DFT results

1. CH2CC* → CHCC* + H* step on a θ-CuAl2(101) slab with mixed Al/Cu termination: rev-vdW-DF2 (remark: this method missed its lab check; the surface itself rearranges; the barrier may be far too high, as the path may not begin at the reactant's lowest pose) forward activation barrier from the adsorbed reactant 1.46 eV
2. CO adsorbed on the clean IrO2(110) surface, adsorbed as the whole molecule, 0.83 per square nanometre: r2SCAN+rVV10 (remark: the thin slab distorts) shortest C(adsorbate)-Ir(surface) bond length 1.85 Å, largest Δr(C–O) upon adsorption 0.012 Å